Calculated properties

Q: What does TASK on r2SCAN+rVV10 geometries give for (001)-oriented polar orthorhombic HfO2 (space group Pca2_1) between short-circuited (110)-oriented molybdenum electrodes (8 cation planes thick, bcc Mo strained to fit the film, abrupt single-domain model, polarization counted from cubic fluorite, with 1/2 O added for each outermost cation at its top interface) (remark: not checked against measurements)?
A: The difference between the polarities in the two interfaces' mean electron barrier (polarized up minus down) is -0.37 eV.

Q: What does LDA on r2SCAN+rVV10 geometries give for the TaN/o-Hf0.5Zr0.5O2/TaN stack in short circuit ((001)-oriented Pca2_1 film, Ta-terminated (111) electrodes) (8 cation planes thick, ordered alloy, rock-salt TaN strained to fit the film, abrupt single-domain model, polarization counted from cubic fluorite, with 1/2 O removed and 1/2 N added for each outermost cation at its top interface) (remark: not checked against measurements; an electrode reconstructed; a band edge is near the Fermi level in r2SCAN+rVV10, so carriers may spill into the film; electrons in the film probably pin an interface's barrier)?
A: The difference between the polarities in the two interfaces' mean electron barrier (polarized up minus down) is -0.88 eV.

Task: estimate the LDA on r2SCAN+rVV10 geometries result for a slab of Pca2_1 Hf0.5Zr0.5O2(111) in contact on both sides with the (111) surface of short-circuited rhodium electrodes (6 cation planes thick, ordered alloy, fcc Rh strained to fit the film, abrupt single-domain model, polarization counted from cubic fluorite, with 1/2 H added for each outermost cation at its top interface) (remark: not checked against measurements).
Answer: difference between the polarities in the two interfaces' mean electron barrier (polarized up minus down) -0.05 eV and energy difference between the polarities (polarized up minus down) -0.24 J/m²

Q: What does RPBE on r2SCAN+rVV10 geometries give for the TiN/o-Hf0.5Zr0.5O2/TiN stack in short circuit ((001)-oriented Pca2_1 film, Ti-terminated (111) electrodes) (8 cation planes thick, ordered alloy, rock-salt TiN strained to fit the film, abrupt single-domain model, polarization counted from cubic fluorite, with Ta in place of all the outermost cations and 1/2 O added for each outermost cation at its top interface) (remark: not checked against measurements)?
A: The difference between the polarities in the two interfaces' mean electron barrier (polarized up minus down) is 0.18 eV and the energy difference between the polarities (polarized up minus down) is -0.45 J/m².

Task: estimate the LDA on r2SCAN+rVV10 geometries result for a capacitor at V = 0 (film: wurtzite AlN (0001), both electrodes: TiN (111) with Ti termination) (8 cation planes thick, rock-salt TiN strained to fit the film, abrupt single-domain model, with 1 N added for each outermost cation at its top interface) (remark: not checked against measurements; an electrode reconstructed).
Answer: difference between the polarities in the two interfaces' mean electron barrier (polarized up minus down) -0.49 eV and energy difference between the polarities (polarized up minus down) -4.80 J/m²

Q: What does PBEsol on r2SCAN+rVV10 geometries give for a shorted capacitor of polar (Pca21) Hf0.5Zr0.5O2 (001) on Ti-ended TiN(111) and under RuAl(110) (8 cation planes thick, ordered alloy, rock-salt TiN and CsCl-type RuAl strained to fit the film, abrupt single-domain model, polarization counted from cubic fluorite) (remark: not checked against measurements)?
A: The difference between the polarities in the two interfaces' mean electron barrier (polarized up minus down) is 0.43 eV and the energy difference between the polarities (polarized up minus down) is -0.71 J/m².

Task: estimate the LDA on r2SCAN+rVV10 geometries result for a shorted capacitor of polar (Pca21) Hf0.5Zr0.5O2 (001) between Mo(110) electrodes (8 cation planes thick, ordered alloy, bcc Mo strained to fit the film, abrupt single-domain model, polarization counted from cubic fluorite, with Ru in place of the metal of the electrode's first plane at its top interface) (remark: not checked against measurements; an electrode reconstructed).
Answer: difference between the polarities in the two interfaces' mean electron barrier (polarized up minus down) 0.43 eV and energy difference between the polarities (polarized up minus down) -0.79 J/m²

Task: estimate the r2SCAN+rVV10 result for a shorted capacitor of polar (Pca21) Hf0.5Zr0.5O2 (111) between Ru(0001) electrodes (6 cation planes thick, ordered alloy, hcp Ru strained to fit the film, abrupt single-domain model, polarization counted from cubic fluorite, with Hf in place of all the outermost cations at its top interface) (remark: not checked against measurements).
Answer: difference between the polarities in the two interfaces' mean electron barrier (polarized up minus down) -0.03 eV, energy difference between the polarities (polarized up minus down) -0.01 J/m² and voltage on the top electrode that makes both polarities equally stable (to first order) 0.02 V

Q: What does PBEsol on r2SCAN+rVV10 geometries give for a shorted capacitor of wurtzite Al0.67Sc0.33N (0001) between Ti-ended TiN(111) electrodes (8 cation planes thick, ordered alloy with zigzag chains of the rarer cation, rock-salt TiN strained to fit the film, single domain, with Si in place of all the outermost cations at its top interface) (remark: not checked against measurements; the electrode is strained by up to 5.6%; an interface reacted; carriers spilled into the film in r2SCAN+rVV10, so barriers and fields reflect a pinned band edge, not the interface)?
A: The difference between the polarities in the two interfaces' mean electron barrier (polarized up minus down) is 0.45 eV.

Q: What does LDA on r2SCAN+rVV10 geometries give for (001)-oriented polar orthorhombic ZrO2 (space group Pca2_1) between short-circuited (110)-oriented molybdenum electrodes (8 cation planes thick, bcc Mo strained to fit the film, abrupt single-domain model, polarization counted from cubic fluorite, with 1/2 O removed and 1/2 F added for each outermost cation at its top interface) (remark: not checked against measurements)?
A: The difference between the polarities in the two interfaces' mean electron barrier (polarized up minus down) is 0.11 eV and the energy difference between the polarities (polarized up minus down) is -0.15 J/m².

Q: What does PBEsol on r2SCAN+rVV10 geometries give for a slab of Pca2_1 Hf0.5Zr0.5O2(111) in contact on both sides with the (111) surface of short-circuited platinum electrodes (6 cation planes thick, ordered alloy, fcc Pt strained to fit the film, abrupt single-domain model, polarization counted from cubic fluorite, with W in place of all the outermost cations and 1 O added for each outermost cation at its top interface) (remark: not checked against measurements; an electrode reconstructed; sensitive to spin)?
A: The difference between the polarities in the two interfaces' mean electron barrier (polarized up minus down) is -0.18 eV.

Task: estimate the TASK on r2SCAN+rVV10 geometries result for the short-circuited Rh/PbTiO3/Rh heterostructure (tetragonal P4mm film, all layers (001)-oriented) (16 cation planes, TiO2/PbO terminated (bottom/top), fcc Rh electrodes strained to the film, abrupt monodomain model) (remark: not checked against measurements; carriers spilled into the film in r2SCAN+rVV10, so barriers and fields reflect a pinned band edge, not the interface).
Answer: difference between the polarities in the two interfaces' mean electron barrier (polarized up minus down) 0.72 eV

Task: estimate the RPBE on r2SCAN+rVV10 geometries result for a shorted capacitor of wurtzite Al0.67Sc0.33N (0001) between Mo(110) electrodes (8 cation planes thick, ordered alloy with zigzag chains of the rarer cation, bcc Mo strained to fit the film, single domain, with Si in place of all the outermost cations at its top interface) (remark: not checked against measurements; an interface reacted).
Answer: difference between the polarities in the two interfaces' mean electron barrier (polarized up minus down) 0.42 eV and energy difference between the polarities (polarized up minus down) -0.25 J/m²